Calculated properties

Q: What does r²SCAN give for Ca3OSe2 (space group #15)?
A: The density of states effective mass for electrons is 1.3 m_0, the 300 K effective density of conduction-band states N_C is 3.9e+19 cm⁻³, the spacing of the two lowest CBs is 0.09 eV, the m_h* is 1.5 m_0, the hole DOS effective mass is 2.4 m_0 and the effective valence band density of states (300 K) is 9.3e+19 cm⁻³.

Q: What does HSE06 give for RaCoIO6 (space group #149)?
A: The theoretical smallest valence-to-conduction band separation at the same k-point is 4.18 eV, the theoretical electronic band gap E_g with SOC included is 3.92 eV and the theoretical minimum direct band gap with spin-orbit coupling is 4.12 eV.

Q: What does r²SCAN give for Y4Mg3Au (space group P4/mmm)?
A: The shortest Y–Au bond length is 3.12 Å and the shortest Y–Mg bond length is 3.26 Å.

Task: estimate the r²SCAN result for HgS2O7 (space group #14).
Answer: single-crystal elastic constant C44 9.8 GPa, single-crystal elastic constant C55 8.9 GPa, single-crystal elastic constant C66 10.0 GPa, single-crystal elastic constant C15 3.8 GPa, single-crystal elastic constant C25 4.6 GPa and single-crystal elastic constant C35 0.3 GPa

Q: What does r²SCAN give for FeNi5Cu2 (space group #139)?
A: The ⟨q_Bader⟩(Fe) is 0.53 e, the ⟨q_Bader⟩(Ni) is -0.11 e and the ⟨q_Bader⟩(Cu) is 0.01 e.

Task: estimate the r2SCAN+rVV10 shifted to the HSE06 gap result for CsSrMnS4 (space group #11).
Answer: theoretical energy difference ΔE (absorption onset minus band gap) 0.02 eV, threshold energy for direct absorption of 10 per micrometer 1.60 eV, linear absorption coefficient (direct transitions, 589 nm) 12 per μm and ideal solar cell efficiency for a 0.5 μm thick absorber with direct absorption only 32.5 %

Q: What does r²SCAN give for Zr3BiN (space group Cmcm) (remark: metallic, and in good metals electrons carry most of the heat)?
A: The B/G is 2.45, the longitudinal acoustic velocity is 4.82 km/s, the transverse sound velocity is 2.48 km/s, the mean acoustic wave velocity is 2.78 km/s, the θ_D is 310 K and the minimum lattice thermal conductivity κ_min is 0.77 W/m·K.

Task: estimate the r²SCAN result for Ba6AgIn2N (space group #14).
Answer: shortest Ba–N bond length 2.74 Å, shortest Ba–Ag bond length 3.30 Å and shortest Ba–In bond length 3.57 Å

Task: estimate the r2SCAN+U result for RbCrMoF6 (space group C2/c).
Answer: shortest Cr–F bond length 2.01 Å, shortest Mo–F bond length 2.03 Å and shortest Rb–F bond length 2.77 Å

Q: What does r2SCAN+rVV10 give for Ba3Zn (space group Cmcm)?
A: The ħω_p is 1.73 eV, the square root of the mean-square Fermi velocity is 2.74 ×10⁵ m/s, the ρ_0 × λ is 49.1 ×10⁻¹⁶ Ω m², the lowest Drude plasma frequency is 1.33 eV, the largest principal plasma frequency is 2.01 eV and the resistivity × MFP along the best axis is 39.4 ×10⁻¹⁶ Ω m².

Q: What does r2SCAN+U+rVV10 give for MnGa2Br2Cl6 (space group #12)?
A: The electron mass in a direction 11° away from the perpendicular to the b–c plane is 0.42 m_0, the effective electron mass at 11° to the c direction is 0.75 m_0 and the b-axis electron effective mass is 0.77 m_0.

Q: What does r2SCAN shifted to the HSE06 gap give for Li2PuCl6 (space group #136)?
A: The theoretical energy difference ΔE (absorption onset minus band gap) is 0.19 eV, the threshold energy for direct absorption of 10 per micrometer is 4.57 eV, the linear absorption coefficient (direct transitions, 589 nm) is 0.00 per μm and the ideal solar cell efficiency for a 0.5 μm thick absorber with direct absorption only is 7.6 %.

Task: estimate the r²SCAN result for AuSbSe (space group #6).
Answer: spectral extent of optical hyperbolicity 0.11 eV and average interband ε₂ between 800 and 2500 nm 35

Q: What does r²SCAN give for Ca3RhAu2 (space group #62)?
A: The V_zz at the Rh nucleus is 5.59 ×10²¹ V/m² and the electric field gradient asymmetry η at the rhodium nucleus is 0.37.

Task: estimate the r²SCAN result for Mg3Au4Ga (space group #123).
Answer: optical reflectivity R at 450 nm 84 %, optical reflectivity R at 550 nm 85 %, optical reflectivity R at 633 nm 83 % and optical reflectivity R at 650 nm 83 %

Q: What does r2SCAN+U give for Li3Ni2TiO6 (space group #12)?
A: The net magnetization is 0.00 Bohr magnetons per atom.